First-principles data

YSc2InN4 [I-4m2], (100) surface, 4.6 Å film; PET-OMAD-S (machine-learned potential); surface energy 1.0 J/m2
PtNiSi2 (platinum nickel silicide) [Pmn2_1], (100) surface plane, 7.0 Å thick; LDA (remark: doubtful: it includes the strain energy of another functional's geometry); surface energy 2.0 J/m2
ThCr2Si2-type BaPd2As2 [I4/mmm], (100) surface plane, 8.9 Å thick; PBEsol; surface energy 0.8 J/m2
dhcp Al [P63/mmc], (0001) surface, 16.5 Å film; PBE; surface energy 0.8 J/m2; vs experiment: Al (fcc, Fm-3m): mean surface energy 1.14 J/m²
YAl2Si2 [P-3m1], (11-20) surface, 8.4 Å film; WC (remark: doubtful: it includes the strain energy of another functional's geometry); surface energy 1.2 J/m2
B2 CoFe [Pm-3m], (110) surface plane, 7.9 Å thick; MEAM (force field); surface energy 2.5 J/m2
InAlO3 (indium aluminum oxide) [R3c], (11-20) surface plane, 10.3 Å thick; SevenNet-l3i5 (machine-learned potential); surface energy 1.2 J/m2
GeNiSi [F-43m], (110) surface, 7.9 Å film; AM05 (remark: doubtful: it includes the strain energy of another functional's geometry); surface energy 1.2 J/m2